First-principles data

* anatase TiO2 (I41/amd), N on O's site next to interstitial H, charge +1, spin 1/2, about Cs symmetry, nucleus: Ti with 5 O at 1.87 to 1.99 Å and 1 N at 2.07 Å, 2.07 Å from the atom with the most spin, mean of 2 alike: r2SCAN on HSE06 geometries (remark: this charge is never the stable one) quadrupole coupling eQVzz/h of ⁴⁷Ti -19.0 MHz, net spin on the atom (in its Voronoi cell) -0.024 electrons